Computed values

ZnIn2TeS3 (P2/m) by r²SCAN+rVV10 -> formation enthalpy -0.7 eV/atom
Ga$_2$NiZr$_6$ (P$\bar{6}$2m, #189) by r2SCAN -> formation enthalpy -0.4 eV/atom
PbTi15O32 (P-4m2) by r²SCANh -> formation enthalpy -3.2 eV/atom
In$_2$Nb$_5$ (I4/mmm, #139) by r²SCAN+rVV10 -> formation enthalpy -0.1 eV/atom
Ta$_{15}$PdAg$_{16}$O$_{48}$ (R$\bar{3}$, #148) by r2SCAN -> formation enthalpy -2.1 eV/atom
MoVCrO$_7$ (P$\bar{1}$, #2) by r²SCAN+U -> formation enthalpy -2.2 eV/atom
La$_3$SbI$_3$ (I4$_1$32, #214) by r2SCAN -> formation enthalpy -1.6 eV/atom
LN (LiNbO$_3$) (Pnma, #62) by r2SCAN -> formation enthalpy -2.7 eV/atom [expt.: LiNbO3 (hexagonal, R3c): formation enthalpy = -1365.2 kJ/mol (298 K)]
yttrium carbonate fluoride (Y(CO$_3$)F) (P$\bar{6}$2c, #190) by HSE06 -> formation enthalpy -2.8 eV/atom
Bi$_2$Y$_4$O (I4/mmm, #139) by r2SCAN -> formation enthalpy -1.5 eV/atom
ZnCdAg$_2$ (P4/mmm, #123) by r²SCAN+rVV10 -> formation enthalpy -0.1 eV/atom
orthorhombic Rh₃NdSi₂ (Imma, no. 74) by r2SCAN -> formation enthalpy -1.1 eV/atom
TaHfAs (Pnma, #62) by r2SCAN -> formation enthalpy -0.8 eV/atom
dichromium carbide (Cr$_2$C) (Pnnm, #58) by r2SCAN -> formation enthalpy 0.0 eV/atom
Ga$_2$Ni$_6$Y$_3$ (Im$\bar{3}$m, #229) by r2SCAN -> formation enthalpy -0.5 eV/atom
InNaS$_2$ (R$\bar{3}$m, #166) by r²SCAN+rVV10 -> formation enthalpy -1.1 eV/atom
Al$_9$Rh$_3$Y$_2$ (Cmcm, #63) by BEEF-vdW -> formation enthalpy -0.8 eV/atom
Sc$_2$AuAgO$_4$ (P$\bar{3}$m1, #164) by r2SCAN -> formation enthalpy -2.5 eV/atom
Sc2TiO5 (C2/m) by r²SCAN+rVV10 -> formation enthalpy -3.7 eV/atom
inverse spinel magnesium gallate (Imma, #74) by r2SCAN -> formation enthalpy -2.4 eV/atom
Ru$_3$NbTa$_2$ (Pmma, #51) by r2SCAN -> formation enthalpy -0.3 eV/atom
ZrHf$_2$N$_2$ (P$\bar{3}$c1, #165) by r2SCAN -> formation enthalpy -1.6 eV/atom
InScY (P6$_3$/mmc, #194) by r²SCAN+rVV10 -> formation enthalpy -0.5 eV/atom
ZrTiS$_4$O$_{16}$ (P$\bar{3}$, #147), spin polarization neglected by r²SCANh -> formation enthalpy -2.0 eV/atom
chalcopyrite SnBeP$_2$ by HSE06 -> formation enthalpy -0.3 eV/atom
barium hexafluoroantimonate (BaSb$_2$F$_{12}$) (P$\bar{1}$, #2) by r²SCAN+rVV10 -> formation enthalpy -2.9 eV/atom
GaCdCuTe$_3$ (Cm, #8) by r²SCAN+rVV10 -> formation enthalpy -0.4 eV/atom
Mn$_3$Li$_2$F$_8$ (P4$_3$32, #212) by r²SCAN+U -> formation enthalpy -3.0 eV/atom
CuYSrS$_3$ (Cmcm, #63) by HSE06 -> formation enthalpy -1.9 eV/atom
CdAg$_2$GeS$_4$ (Pc, #7) by HSE06 -> formation enthalpy -0.5 eV/atom
Ga$_{11}$O$_{15}$N (P1, #1) by r2SCAN -> formation enthalpy -1.9 eV/atom
BiScCa (I4/mmm, #139), spin polarization neglected by r²SCAN+rVV10 -> formation enthalpy -0.8 eV/atom